Calculated properties

Calculations on NiAs-type CuSn [P6₃/mmc, #194] with r2SCAN meta-GGA yield a density of states within about 0.4 eV of the Fermi level of 0.308 states/eV per atom.